- columbite-type SnO2: DFT (PBE) (remark: without LO-TO splitting) highest phonon wavenumber at q = 0 (without LO–TO splitting) 687 cm^-1 [expt.: SnO2 (rutile, P42/mnm): highest zone-centre phonon 777 cm⁻¹ (single crystal, B2g mode)]
- SnGe2SiO8 (space group Cmmm, orthorhombic): MACE-MPA-0+D3(BJ) (machine-learned potential) bulk modulus 225 GPa
- Co3LaBa2O7 (space group Pmmm, orthorhombic): PET-OMat-S (machine-learned potential) (remark: without LO-TO splitting) highest phonon wavenumber at q = 0 (without LO–TO splitting) 588 cm^-1
- Ga2Ni3Ho (space group P-62m, hexagonal): DFT (PBE) average volume per atom 15.0 Å³/atom